Calculated properties

With transition-state theory on r2SCAN+rVV10, we obtain for a single Cu adatom on Cu(111) with a 3:1 Cu:Ag mixed surface layer (remark: not checked against measurements; the added element's arrangement is assumed; the prefactor is assumed, and may be tenfold off) a rate constant kex(25 °C) per path for exchange with a surface atom of 7.7e-06 s⁻¹, a rate constant kex(100 °C) per path for exchange with a surface atom of 0.027 s⁻¹, a rate constant kex(250 °C) per path for exchange with a surface atom of 300 s⁻¹ and a rate constant kex(400 °C) per path for exchange with a surface atom of 53000 s⁻¹.